| Formula | Symmetry | Case | Method | Remark | Result |
|---|---|---|---|---|---|
| ordered InP₀.₂₅As₀.₇₅ (010) surface | Cm | slab thickness = 10.7 Å | rMS-RPBEl | - | ionization potential (IP) 4.86 eV |
| VW₄Si₁₀ | Fmmm | - | PET-OMat-S (machine-learned potential) | - | shear modulus (VRH average) 152.9 GPa; Hill Young's modulus EH 367.7 GPa; VRH Poisson's ratio 0.202; aggregate compressional wave velocity VP 6.854 km s⁻¹; vt (polycrystal) 4.188 km s⁻¹; elastic Debye temperature θD 577.6 K |
| BaMnP₂S₈ (112̄0) surface | P3̄ | slab thickness = 8.7 Å | HSEsol | - | largest atomic spin magnetic moment 4.070 μ_B |
| Ba₂CoB₂O₆ (100) surface | C2/m | slab thickness = 8.3 Å | HSE06 | not the ground state; doubtful | theoretical VBM–CBM gap 3.92 eV |
| Ba2Cu4GeSb3 | P-4m2 | neutral Sb-on-Cu antisite (site 1 of 3), 30-atom cell | PBEsol | - | density of states N(E) averaged over approximately EF ± 0.4 eV 0.331 states/eV per atom |
| RuFe2Ga | F-43m | neutral Ru vacancy, 32-atom cell | PBEsol+DMFT | - | maximum long-time d-shell magnetic moment in the paramagnetic phase 2.548 μ_B; maximum instantaneous local moment of a d shell 2.778 μ_B |
| Ag2CoAlF7 | Imma | Cl substituting for F (next to 2 Co), 1 in 28 | r2SCAN+rVV10 | - | net spin magnetic moment per cell 12 μ_B; largest atomic spin magnetic moment 2.713 μ_B |
| InGa4P2As3 | I-4m2 | - | PET-OMat-S (machine-learned potential) | without LO-TO splitting | highest phonon wavenumber at q = 0 (without LO–TO splitting) 333 1/cm |
| HfTa₂Nb₂ (101̄0) surface | R3̄m | slab thickness = 10.9 Å | r2SCAN+SOC | doubtful: it includes the strain energy of another functional's geometry | specific surface energy 2.50 J m-2 |
| RhNiP (100) surface | P4/nmm | slab thickness = 3.5 Å | HISS | doubtful: it includes the strain energy of another functional's geometry | specific surface energy 1.80 J m-2 |
| In₄B₄P₂Sb₅As | Fmm2 | - | PBEsol | - | V/N 22.5 A^3/atom |
| SmPdP | P63/mmc | (11-20) surface, 8.3 Å film | MACE-MPA-0 (machine-learned potential) | - | specific surface energy 1.25 J m-2 |
| Hf₆GaBi₂ | P6̄2m | - | r2SCAN | - | cell parameter a 7.595 Å; cell length c 3.953 Å; theoretical density 13.11 g/cm³; mean NN distance 2.836 Å; average distance from Hf to its 11 nearest neighbors 3.143 Å |
| Pd₂Te (001) surface | I4/mmm | slab thickness = 4.1 Å | HSE06 | - | theoretical VBM–CBM gap 0.00 eV |
| Zr₄C₂SbS | P6̄m2 | neutral V_Zr center (site 2 of 2), pure-element reservoirs, 32-atom supercell | HSE06 | doubtful: it includes the strain energy of another functional's geometry | formation energy E_f 4.39 eV |
| ScGe | - | (001) film, about 10 Å thick, with Y for the outermost Sc | r2SCAN | - | density of states N(E) averaged over approximately EF ± 0.2 eV 0.709 states/eV per atom |
| IrCoPt | I4mm | Mn substituting for Ir, 1 in 18 | r2SCAN+rVV10 | doubtful | net spin magnetic moment per cell 2.791 μ_B |
| ZrAuGa (112̄0) surface | P6̄m2 | slab thickness = 4.3 Å | r2SCAN+SOC | - | specific surface energy 1.64 J m-2 |
| Ba₂CuO₃ (100) surface | Immm | slab thickness = 3.8 Å | HSE06 | doubtful | density of states N(E) averaged over approximately EF ± 0.2 eV 0.183 states/eV per atom |
| ordered Ge₂.₅Si₁.₅C₃ | Cm | Bi_Ge center (site 4 of 5), 1 in every 15 substituted | r2SCAN | - | substitutional energy 3.58 eV |
| KBiO2 | C2/c | Sn substituting for Bi, 1 in 8 | HSE06 | - | theoretical width of the largest electronic gap close to EF 1.569 eV; theoretical energy separation between the highest filled and lowest empty states 1.569 eV; net spin magnetic moment per cell 1 μ_B; largest atomic spin magnetic moment 0.128 μ_B |
| Ti₆ZnBi | Pm3̄ | Pb_Bi center, 1 in every 4 substituted | PBEsol | - | density of states N(E) averaged over approximately EF ± 0.4 eV 1.363 states/eV per atom |
| Zr₂Mo₃Ge₄ (010) surface | P2₁/c | slab thickness = 10.2 Å | vdW-DF2 | - | work function Φ 3.65 eV |
| BaPd₂SnSb | P4/nmm | - | PET-MAD-S 1.6 (machine-learned potential) | - | formation energy per atom -0.84 eV per atom |